First-principles data

| Formula | System | Theory | Remark | Reaction energy of the conversion [eV] |
|---|---|---|---|---|
| anatase TiO2(101) without adsorbates | reaction Ti* + 2 Al(CH3)3(g) → [2 Al in Ti's place, with 2 CH3 adsorbed]* + Ti(CH3)4(g) at a top Ti atom (originally bonded to 5 O), in-plane supercell area: 1.55 nm2 | ωB97M-V//r²SCAN+rVV10 | not checked against measurements; a state may be metastable | -1.59 |
| uncovered monoclinic HfO2 (-111) | reaction Hf* + SiBr4(g) → [1 Si in Hf's place]* + HfBr4(g) at a top Hf atom (originally bonded to 6 O), in-plane supercell area: 1.31 nm2 | rev-vdW-DF2//r²SCAN+rVV10 | not checked against measurements | 0.88 |
| bare amorphous Al2O3 | reaction Al* + SiF4(g) → [1 Si in Al's place, with 1 F adsorbed]* + AlF3(g) at a top Al atom (originally bonded to 3 O), 1.11 nm² cell | r²SCAN+rVV10 | not checked against measurements; one patch of a glass that a learned potential made | -0.34 |
| bare MgO(100) surface | reaction Mg* + Al(CH3)3(g) → [1 Al in Mg's place, with 1 CH3 adsorbed]* + Mg(CH3)2(g) at a top Mg atom (originally bonded to 5 O), in-plane supercell area: 1.41 nm2 | HSE06-D3(BJ)//r²SCAN+rVV10 | not checked against measurements | 1.12 |
| uncovered monoclinic ZrO2 (-111) | reaction Zr* + NbF5(g) → [1 Nb in Zr's place, with 1 F adsorbed]* + ZrF4(g) at a top Zr atom (originally bonded to 6 O), in-plane supercell area: 1.33 nm2 | r²SCAN+rVV10 | not checked against measurements | -0.73 |
| adsorbate-free Y2O3(111) (bixbyite) | reaction Y* + BBr3(g) → [1 B in Y's place]* + YBr3(g) at a top Y atom (originally bonded to 5 O), in-plane supercell area: 1.94 nm2 | ωB97M-V//r²SCAN+rVV10 | not checked against measurements | 0.41 |